Calculated properties

the gas-phase dissociative electron attachment e⁻ + MoO(OH)2 → Mo(OH)2 + O⁻ | r2SCAN-D4//ωB97X-D3(BJ) (remark: not checked against measurements; a ground state's spin is unsure) | Eth (thermochemical, 0 K): 5.34 eV
the gas-phase ion-pair formation e⁻ + MeOCH2CH2OMe → CH2OMe⁺ + CH2OMe⁻ (rearranged) + e⁻, parent molecule: 1,2-dimethoxyethane | ωB97M-V//ωB97X-D3(BJ) (remark: not checked against measurements) | Eth (thermochemical, 0 K): 8.63 eV
electron-induced heterolytic cleavage NiHCl → NiCl⁺ + H⁻ in the gas phase | CCSD(T)//ωB97X-D3(BJ) (remark: not checked against measurements) | Eth (thermochemical, 0 K): 10.92 eV
gas-phase dissociative ionization e⁻ + InBr3(OMe2) → InBr2(OMe2)⁺ + Br + 2 e⁻ | PBE0-D3(BJ)//ωB97X-D3(BJ) (remark: not checked against measurements) | Eth (thermochemical, 0 K): 10.15 eV
the gas-phase dissociative ionization e⁻ + Sn(NEtMe) → Sn + NEtMe⁺ (rearranged) + 2 e⁻ | B2GP-PLYP-D3(BJ)//ωB97X-D3(BJ) (remark: not checked against measurements; an atom's spin-orbit lowering may be too small) | Eth (thermochemical, 0 K): 7.75 eV
the gas-phase dissociative electron attachment e⁻ + RhO(OH) → Rh(OH) + O⁻ | r2SCAN-D4//ωB97X-D3(BJ) (remark: not checked against measurements) | Eth (thermochemical, 0 K): 3.15 eV
gas-phase dissociative electron attachment e⁻ + IrMeCl → IrMe⁻ + Cl | r2SCAN-D4//ωB97X-D3(BJ) (remark: not checked against measurements; a ground state's spin is unsure) | Eth (thermochemical, 0 K): 2.36 eV
gas-phase dissociative ionization e⁻ + PhPO3H2 → C6H6O2P⁺ (SMILES O=[P](O)c1ccccc1) + OH + 2 e⁻, parent molecule: phenylphosphonic acid | r2SCAN-D4//ωB97X-D3(BJ) (remark: not checked against measurements) | Eth (thermochemical, 0 K): 11.73 eV
dipolar dissociation (DD) channel e⁻ + Ir(O2CH)3 → [O2CH]⁻ + [Ir(O2CH)2]⁺ + e⁻ (gas phase) | B2GP-PLYP-D3(BJ)//ωB97X-D3(BJ) (remark: not checked against measurements) | Eth (thermochemical, 0 K): 8.64 eV
the gas-phase dissociative electron attachment e⁻ + InMe2(acac) → InMe2 + acac⁻, acac: acetylacetonato | r2SCAN-D4//ωB97X-D3(BJ) (remark: not checked against measurements) | Eth (thermochemical, 0 K): 1.30 eV
the gas-phase dissociative ionization e⁻ + Ni(CO)2(N2) → Ni(CO)(N2) + CO⁺ + 2 e⁻ | B2GP-PLYP-D3(BJ)//ωB97X-D3(BJ) (remark: not checked against measurements) | Eth (thermochemical, 0 K): 15.73 eV
gas-phase dissociative ionization e⁻ + Al(MeCp) → Al + MeCp⁺ + 2 e⁻ | r2SCAN-D4//ωB97X-D3(BJ) (remark: not checked against measurements; a ground state's spin is unsure) | Eth (thermochemical, 0 K): 11.64 eV
the gas-phase dissociative electron attachment e⁻ + AlMeCl2 → AlCl2⁻ + CH3 | B2GP-PLYP-D3(BJ)//ωB97X-D3(BJ) (remark: not checked against measurements) | Eth (thermochemical, 0 K): 1.25 eV
gas-phase dissociative ionization e⁻ + SnMe3Br → SnMe2Br⁺ + CH3 + 2 e⁻ | CCSD(T)//ωB97X-D3(BJ) (remark: not checked against measurements) | Eth (thermochemical, 0 K): 9.88 eV
the gas-phase dissociative electron attachment e⁻ + HC3N → NCC + CH⁻, parent molecule: cyanoacetylene | PBE0-D3(BJ)//ωB97X-D3(BJ) (remark: not checked against measurements) | Eth (thermochemical, 0 K): 7.93 eV
gas-phase dissociative ionization e⁻ + Mg(NH2)(NEtMe) → Mg(NEtMe)⁺ (rearranged) + NH2 + 2 e⁻ | B2GP-PLYP-D3(BJ)//ωB97X-D3(BJ) (remark: not checked against measurements) | Eth (thermochemical, 0 K): 10.20 eV